* TiCr2Ir3 [P2/c]: DFT (r2SCAN) net spin moment 0.00 μB per atom
* Ge2WO7 [P21/c]: r2SCAN+rVV10 net spin moment 0.00 μB per atom
* Cs4Ag2WSiS8 [C2]: hybrid DFT (HSE06) net spin moment 0.00 μB per atom
* CaLaNi10 [P6/mmm]: DFT (r2SCAN) net spin moment 0.37 μB per atom
* MgRu3Sb3 [P2/m]: r2SCAN+rVV10 net spin moment 0.00 μB per atom
* V7O9 [R3c]: r2SCAN+U net spin moment 0.00 μB per atom
* Nb2Te5 [Cmcm]: r2SCAN+rVV10 (remark: the magnetic order is undecided) net spin moment 0.00 μB per atom
* GeNbO [Amm2]: DFT (r2SCAN) (remark: the magnetic order is undecided) net spin moment 0.01 μB per atom
* ZnHfO3 [R-3]: DFT (r2SCAN) net spin moment 0.00 μB per atom
* Zr2Mn5Sn3 [I4/mmm]: DFT (r2SCAN) net spin moment 1.10 μB per atom
* MnTi2Ta17Nb4S16 [Pm]: DFT (LDA) net spin moment 0.00 μB per atom
* CrNiSi2 [Pnma]: DFT (r2SCAN) net spin moment 0.00 μB per atom
* YScTe3 [Fddd]: r2SCAN+rVV10 net spin moment 0.00 μB per atom
* Nb6Mn6BeSi4C [P-62m]: DFT (r2SCAN) (remark: the magnetic order is undecided) net spin moment 0.00 μB per atom
* YTaF8 [I2_12_12_1]: r2SCAN+rVV10 net spin moment 0.00 μB per atom
* ScInS2 [R-3m]: optB86b-vdW net spin moment 0.00 μB per atom
* Ir2WO7 [P2_1]: r2SCAN+rVV10 (remark: the magnetic order is undecided) net spin moment 0.01 μB per atom
* Sc3MoN5 [C2/m]: DFT (r2SCAN) net spin moment 0.00 μB per atom
* BaIn2O4 [P2_1/m]: DFT (r2SCAN) net spin moment 0.00 μB per atom
* CaSc2S4 [Cmcm]: DFT (r2SCAN) net spin moment 0.00 μB per atom
* ScGa2CrSe6 [P21/c]: r2SCAN+rVV10 net spin moment 0.00 μB per atom
* Pb3CdTeSe3 [Pm-3m]: r2SCAN+rVV10 net spin moment 0.00 μB per atom
* dimanganese nitride [I4_1/amd]: DFT (r2SCAN) net spin moment 0.00 μB per atom
* Zr3Ti2Mn3 [R3m]: DFT (r2SCAN) net spin moment 0.11 μB per atom
* CuGa2VN4 [I-42m]: DFT (r2SCAN) net spin moment 0.00 μB per atom
* AgGaNb2S5 [Pm]: r2SCAN+rVV10 net spin moment 0.00 μB per atom
* Li3HTeO5 [P-1]: DFT (r2SCAN) net spin moment 0.00 μB per atom
* Sr2PtH2I2 [P-3m1]: r2SCAN+rVV10 net spin moment 0.00 μB per atom
* W4Fe2Ge [I4/mmm]: DFT (r2SCAN) net spin moment 0.74 μB per atom
* silver monobromide [P-42_1m]: DFT (r2SCAN) net spin moment 0.00 μB per atom
* GeTaWS7 [P-1]: r2SCAN+rVV10 net spin moment 0.00 μB per atom
* NaScTe2 [R-3m]: r2SCAN+rVV10 net spin moment 0.00 μB per atom